DFT results

Within HSE06 ΔSCF on r2SCAN+rVV10 geometries, a Cl atom (bonded to 2 F, and to O of the surface) of intact adsorbed ClF3 on hydroxylated monoclinic ZrO₂(-111) surface (4.5 bridging OH/nm²) (adsorbed at an areal density of 0.75/nm²) (remark: its lab check passed, but had no case like this; at best metastable, as a reacted form is lower; less sure, as electrons probably drifted into a level that the hole pulls down) is found to have a core-level Cl 2p3/2 binding energy (from the vacuum level of the adsorbate-free surface, calibrated to one measured line) of 208.85 eV.